Simulation summary

Q: What does r2SCAN give for cubic CsMnVO4 (cesium manganese vanadium oxide) [F-43m, #216]?
A: The largest atomic moment is 3.77 μB, the magnetisation is 0.00 T and the lead of parallel spins over the best other order is -17 meV per magnetic atom.

Task: estimate the r²SCAN+rVV10 result for triclinic MgSO3·5H2O [P1, #1] (without spin polarization).
Answer: energy of formation -1.30 eV per atom

Task: estimate the HSE06 result for cubic LaCuO3 (lanthanum copper oxide) [Pm-3m, #221].
Answer: calculated band gap 1.56 eV

Task: estimate the HSE06 result for trigonal KSbF6 (potassium hexafluoroantimonate) [P312, #149].
Answer: calculated band gap 8.01 eV

Task: estimate the r2SCAN result for Ir3B2 [P63/mmc] (no spin).
Answer: density 16.83 g/cm³, cohesive energy 6.75 eV/atom and states at Fermi level 0.67 per eV per atom

Task: estimate the r²SCAN+rVV10 result for rhombohedral Gd3Mg8Bi8 intermetallic [R-3m, #166].
Answer: density 7.08 g/cm³, energy above competing phases 9 meV/atom, cohesive energy 3.06 eV/atom and states at Fermi level 0.18 per eV per atom

Task: estimate the r2SCAN result for hexagonal InMo3S3 (indium molybdenum sulfide) [P63/m, #176].
Answer: net moment 0.00 μB per atom

Q: What does HSE06 give for CuZn4As3 [Cm]?
A: The calculated least direct gap is 0.75 eV.

Task: estimate the PBE result for Sc2Te [P-3m1].
Answer: density 4.57 g/cm³, energy above competing phases 220 meV/atom, cohesive energy 4.15 eV/atom and states at Fermi level 1.13 per eV per atom

Q: What does r2SCAN give for MnCr4S8 [F-43m]?
A: The volume is 18.6 Å³ per atom.

Task: estimate the PBE+U result for monoclinic Fe2Mo3O12 (ferric molybdate) [Pm, #6].
Answer: volume 21.4 Å³ per atom

Task: estimate the HSE06 result for NaHfIrSn [F-43m].
Answer: calculated band gap 2.07 eV